First-principles data

Crystal, Symmetry, Theory, Wavelength (dip in reflectance) [nm], Reflectance (dip in reflectance) [%]
LaZn2Al4, Cmmm, DFT (r2SCAN), 390, 67
Zr2MoNi, P4/mmm, DFT (r2SCAN), 460, 50
V7Ir, I4/mmm, DFT (r2SCAN), 450, 53
BaLaN4, C2, DFT (r2SCAN), 430, 24
Sr2AuZn4Ge3, P-4m2, DFT (r2SCAN), 700, 42
ZnAlSn2As4, I-42m, r2SCAN+rVV10, 740, 16
Ti3ON, R3c, DFT (r2SCAN), 490, 48
Mg3Zr4, P63/m, DFT (r2SCAN), 620, 55